monolayer MoS2 with O substituting for S at 2.9 per nm², recoil ejection of MoO2 from the surface, collective outward surface-normal recoil of 19.18 eV on MoO2 with its co-shared ligands, 4 Mo-S and 4 O-Mo substrate bonds, Mo 1.66 Å below the highest atom, 1.40 nm² cell, 0 K, one trajectory; r²SCAN molecular dynamics; F_restoring on MoO2 at t = 122.3 fs 1.55 eV/Å; F_restoring on MoO2 at t = 154.09 fs 0.41 eV/Å; F_restoring on MoO2 at t = 190.76 fs 1.82 eV/Å; F_restoring on MoO2 at t = 241.93 fs -0.09 eV/Å; F_restoring on MoO2 at t = 298.08 fs 0.11 eV/Å; F_restoring on MoO2 at t = 354.88 fs 0.38 eV/Å